{"formula": "Ru₂PtNiAl₄", "sg": "P4mm", "case": "Mn atom occupying a Ru lattice site (14-fold site), 1/8 substitution", "xc": "PBEsol", "ΔE_sub [eV]": 0.9}
{"formula": "InBiO₂", "sg": "P6₃/mmc", "case": "(101̄0) surface plane, 5.8 Å slab", "xc": "HSE06", "remark": "doubtful", "density of electronic states g(E) within roughly 0.2 eV on either side of the Fermi level [states/eV per atom]": 0.171}